We ran r2SCAN+rVV10 on PdNbSbO₅ in Pm and found that its theoretical density is 5.72 g/cm3, its E_compound − E_competing phases is 186 meV/atom and its E_coh per atom is 5.29 eV/atom.
We ran r2SCAN+rVV10 on CaHSI in Ima2 and found that its theoretical density is 2.99 g/cm3, its E_compound − E_competing phases is 31 meV/atom and its E_coh per atom is 3.62 eV/atom.
When LiAu₂Br₄ in P4̄2m is calculated with rev-vdW-DF2, the theoretical density is 5.70 g/cm3, the E_compound − E_competing phases is 123 meV/atom and the N(E_F) is 0.32 per eV per atom.
When Sc₃CdN in Pm3̄m is calculated with DFT (PBE), the theoretical density is 4.85 g/cm3, the E_compound − E_competing phases is -104 meV/atom, the E_coh per atom is 4.66 eV/atom and the N(E_F) is 0.35 per eV per atom.